DFT results

DD-PBE0 on HSE06 geometries predicts that a Ca–Ga defect pair (CaAl–GaAl) in wurtzite aluminum nitride [P6$_{3}$mc] (charge 0, spin 1/2, about C1 symmetry, nucleus: Ca with 5 N at 2.18 to 2.92 Å, part of the defect, 2.22 Å from the atom with the most spin) (remark: the isotropic part lacks core polarization) has an isotropic ⁴³Ca hyperfine coupling a of -13.5 MHz and an anisotropic ⁴³Ca hyperfine constant b (A∥ = a + 2b) of -8.00 MHz.
r²SCAN on HSE06 geometries gives a Ca–Fe defect pair (CaGa–FeGa) in beta-gallium oxide [C2/m] (charge -1, spin 5/2, on the Ga site with 6 O at a mean 2.00 Å and the Ga site with 6 O at a mean 2.00 Å, about C1 symmetry, nucleus: Ca with 6 O at 2.16 to 2.31 Å, part of the defect, 3.08 Å from the atom with the most spin) (remark: the isotropic part lacks core polarization) an isotropic ⁴³Ca hyperfine coupling a of -0.57 MHz and an anisotropic ⁴³Ca hyperfine constant b (A∥ = a + 2b) of -0.18 MHz.
DD-PBE0 on HSE06 geometries predicts that a Ca–F defect pair (CaHf–FO) in monoclinic hafnium oxide [P2$_{1}$/c] (charge 0, spin 1/2, on the O site with 3 Hf at a mean 2.08 Å, about C1 symmetry, nucleus: Ca with 1 F at 2.23 Å and 6 O at 2.25 to 2.38 Å, part of the defect, 2.35 Å from the atom with the most spin) (remark: this charge is never the stable one; the isotropic part lacks core polarization) has an isotropic ⁴³Ca hyperfine coupling a of -10.6 MHz and an anisotropic ⁴³Ca hyperfine constant b (A∥ = a + 2b) of -2.57 MHz.
HSE06 predicts that a Ca–Hf defect pair (CaY–HfY) in cubic yttrium oxide [Ia$\bar{3}$] (charge +1, spin 1/2, on the Y site with 6 O at a mean 2.28 Å and the Y site with 6 O at a mean 2.28 Å, about C1 symmetry, nucleus: Ca with 6 O at 2.34 to 2.51 Å, part of the defect, 2.51 Å from the atom with the most spin) (remark: the isotropic part lacks core polarization) has an isotropic ⁴³Ca hyperfine coupling a of 0.70 MHz and an anisotropic ⁴³Ca hyperfine constant b (A∥ = a + 2b) of -0.55 MHz.